- orthorhombic Rh$_2$Si in Pnma, No. 62, Co$_2$Si-type cell with c > a > b, [100] shear loading on (010), otherwise stress-free: r2SCAN meta-GGA (remark: this method missed its lab check) ideal shear strength (first peak of the true stress) 13.7 GPa, ratio of the ideal strength to the shear modulus 0.100
- trigonal hafnium(IV) sulfide in P-3m1, No. 164, 1T, (0001)[-1100] shear, other stresses relaxed: rev-vdW-DF2 (remark: the same calculation in r2SCAN+rVV10 missed its lab check; the indices depend on the axes' setting, which may be turned 180° about c from the usual one) ideal shear strength (first peak of the true stress) 0.91 GPa